First-principles data

Task: estimate the r2SCAN meta-GGA result for a Fe_Al center in 211 MAX phase Ta2AlC (1 in 8).
Answer: substitution energy E_sub 1.2 eV

Q: What does DFT (PBEsol) give for a S_N center (next to 3 Al and 1 Ga) in GaAl3N2P2 (Cm, monoclinic) (1 in 8)?
A: The substitution energy E_sub is 0.1 eV.

Q: What does DFT (PBEsol) give for a S_As center (site 3 of 8) in ordered In0.625Al0.375As (R3m, rhombohedral) (1 in 24) (remark: doubtful: it relaxed to a cell whose proportions differ from the given one's by over 8%)?
A: The substitution energy E_sub is 0.2 eV.

Q: What does PET-MAD-S 1.6 (machine-learned potential) give for a Sc_Zn center in chalcopyrite zinc tin arsenide (1 in 8)?
A: The substitution energy E_sub is -0.9 eV.

Task: estimate the HSE06 hybrid DFT result for Zr substituting for Ti in TiPdSi (Pnma) (1 in 8) (remark: doubtful: it includes the strain energy of another functional's geometry).
Answer: substitution energy E_sub -0.4 eV

Task: estimate the r2SCAN meta-GGA result for La substituting for Lu in zircon-type LuVO4 (I41/amd) (1 in 6).
Answer: substitution energy E_sub 0.4 eV

Q: What does r2SCAN+SOC give for a Hf_Sn center in MgCu2SnTe4 (I-42m, tetragonal) (1 in 4)?
A: The substitution energy E_sub is -1.1 eV.

Q: What does AM05 give for a W_Ag center in chalcopyrite silver aluminum telluride (1 in 8) (remark: doubtful: it includes the strain energy of another functional's geometry)?
A: The substitution energy E_sub is 5.1 eV.

Task: estimate the r2SCAN+rVV10 result for a Fe_Ru center in Ti2TaRu4Al (P4/mmm, tetragonal) (1 in 16).
Answer: substitution energy E_sub 1.3 eV

Q: What does MACE-MPA-0 (machine-learned potential) give for a Si_S center in 2H-tungsten disulfide (P63/mmc, hexagonal) (1 in 16) (remark: doubtful: it includes the strain energy of another functional's geometry)?
A: The substitution energy E_sub is 2.9 eV.

Task: estimate the HSE06 hybrid DFT result for a K_La center (3-fold site) in La5Pt2Sn (Fmmm, orthorhombic) (1 in 20) (remark: doubtful: it includes the strain energy of another functional's geometry).
Answer: substitution energy E_sub 1.6 eV

Task: estimate the DFT (PBEsol) result for a Se_P center (next to 3 Hf and 3 Zr) in HfZr3Sb2P2 (P3m1, trigonal) (1 in 8).
Answer: substitution energy E_sub 0.7 eV

Task: estimate the r2SCAN meta-GGA result for a vanadium dopant on a Ta site in a sheet of Ta2CS2 (tantalum carbosulfide) (1 in 14).
Answer: substitution energy E_sub 0.6 eV

Q: What does HSE06+D3(BJ) give for an Au_Se center (site 2 of 2) in epsilon-gallium selenide (1 in 16) (remark: doubtful: it includes the strain energy of another functional's geometry)?
A: The substitution energy E_sub is 2.8 eV.

Task: estimate the HSE06 hybrid DFT result for a Co_Ge center in Sc3GeS2 (P-3m1, trigonal) (1 in 4).
Answer: substitution energy E_sub 2.7 eV

Q: What does DFT-LDA give for an In_Mo center (next to 1 S, 2 Se and 3 Te) in Mo3S2SeTe3 (Cm, monoclinic) (1 in 15) (remark: doubtful: it includes the strain energy of another functional's geometry)?
A: The substitution energy E_sub is 3.9 eV.

Task: estimate the r2SCAN+rVV10 result for a Pb_Bi center in NaBiZr2O6 (R3, rhombohedral) (1 in 4).
Answer: substitution energy E_sub 1.2 eV

Q: What does r2SCAN+rVV10 give for a Zn_Li center in LiNbO2 (lithium niobite) (P63/mmc, hexagonal) (1 in 8)?
A: The substitution energy E_sub is 4.5 eV.

Q: What does DFT (PBEsol) give for a Ni_Fe center (site 2 of 4) in Y3TiFe8 (Cm, monoclinic) (1 in 24) (remark: doubtful)?
A: The substitution energy E_sub is -0.3 eV.

Task: estimate the DFT (PBEsol) result for a Zn_Cu center in Ti5CuSb2 (C2/c, monoclinic) (1 in 4).
Answer: substitution energy E_sub -0.4 eV

Task: estimate the optPBE-vdW result for a B_Ge center (site 2 of 3) in ordered Sn0.4Ge0.6 (C2/m, monoclinic) (1 in 18) (remark: doubtful: it includes the strain energy of another functional's geometry).
Answer: substitution energy E_sub 1.5 eV

Task: estimate the r2SCAN+rVV10 result for an Al_S center in beta-gallium(II) sulfide (1 in 16).
Answer: substitution energy E_sub 4.3 eV

Task: estimate the r2SCAN+SOC result for P substituting for S (site 1 of 6) in Cd7HgS6Te2 (P3m1) (1 in 18) (remark: doubtful: it includes the strain energy of another functional's geometry).
Answer: substitution energy E_sub 2.2 eV

Q: What does HSE06 hybrid DFT give for a P_In center in CuAu-ordered copper indium sulfide (1 in 8) (remark: doubtful: it includes the strain energy of another functional's geometry)?
A: The substitution energy E_sub is 3.4 eV.